{"formula": "Au4In3Sb", "sg": "#13", "xc": "DFT-r2SCAN", "formation energy [eV/atom]": -0.19}